Computed values

* monoclinic (P21/c) HfO2 with Ce on 6.25% of the cation sites, clamped to the polar phase's (001) plane at +2% biaxial strain, in its own lowest orientation, one quasi-random Hf30Ce2O64 cell: r2SCAN+rVV10 mean net Bader charge of Ce 2.41 e, mean net Bader charge of Hf 2.72 e, mean net Bader charge of O -1.35 e
* dissociative ionization of gaseous VF by electron impact to give V + F⁺ + 2 e⁻: PBE0-D3(BJ)//ωB97X-D3(BJ) (remark: not checked against measurements; a ground state's spin is unsure) thermochemical threshold Eth(0 K) 23.35 eV
* α-quartz silica, defect pair of F incorporated on the O sublattice and As incorporated on the Si sublattice (FO–AsSi), charge -2, atom: Si with 3 O at 1.66 to 1.72 Å, 1 F at 1.74 Å and 1 As at 2.50 Å, 1.3 Å from the defect: HSE06 ΔSCF on r2SCAN geometries (remark: such values missed their lab check; the frozen core may make Si's shifts 10 to 20% too large) change in silicon 2p binding energy from its perfect-crystal value -2.60 eV
* antipolar Pbca polymorph of ZrO2 co-substituted with yttrium (6.25% of metal sites) and gallium (6.25% of metal sites) and compensated by oxygen vacancies (3.12% of oxygen sites), σ = 0, single SQS configuration, Zr28Y2Ga2O62: HSE06 on r2SCAN+rVV10 geometries (remark: not checked against measurements) highest occupied energy level vs. that of the polar Pca2_1 polymorph, aligned on the anions 0.03 eV, E_CBM − E_CBM(polar Pca21 phase), aligned at the anions 0.10 eV
* bixbyite indium oxide (Ia-3), Ge incorporated on the In sublattice (GeIn), In site with S6 symmetry, charge state +1, free-carrier scattering neglected, defect concentration 1 × 10²⁰ cm⁻³: r2SCAN + T-matrix and Boltzmann transport (remark: this method missed its lab check on dopants that give free carriers; the defect's scattering is probably a little low) average rate of phonon scattering by defects at 0.5 THz from bond-stiffness changes alone 0.0055 ns⁻¹, average rate of phonon scattering by defects at 1 THz from bond-stiffness changes alone 0.077 ns⁻¹, average rate of phonon scattering by defects at 1.5 THz from bond-stiffness changes alone 0.39 ns⁻¹, average rate of phonon scattering by defects at 2 THz from bond-stiffness changes alone 1.4 ns⁻¹, average rate of phonon scattering by defects at 3 THz from bond-stiffness changes alone 15 ns⁻¹, average rate of phonon scattering by defects at 4 THz from bond-stiffness changes alone 29 ns⁻¹
* the reaction MoO2Cl2(g) + 3/2 Si2H6(g) → Mo(s) + SiCl2(g) + 2 SiO(g) + 9/2 H2(g): r2SCAN+rVV10//rev-vdW-DF2 (remark: this method missed its lab check, putting depositions too far uphill) ZPE-uncorrected reaction energy (electronic energies only) 3.73 eV, Gibbs free energy of reaction at 200 °C and 1 bar partial pressure of each gas 0.52 eV, Gibbs free energy of reaction at 300 °C and 1 bar partial pressure of each gas -0.09 eV, Gibbs free energy of reaction at 400 °C and 1 bar partial pressure of each gas -0.70 eV
* Se + I dissociation channel of the isolated SeI molecule: PBE0-D3(BJ)//ωB97X-D3(BJ) (remark: not checked against measurements) bond dissociation energy at 0 K 2.13 eV
* RuO4/Ru(0001): RPBE//rev-vdW-DF2 (remark: the same calculation in rev-vdW-DF2 missed its lab check; some starts fell apart, so it may be short-lived) surface binding energy of the adsorbate, Eb (negative if bound) -2.85 eV, formation energy, ΔE_form, using solid Ru, H2O gas and H2 gas as references 3.13 eV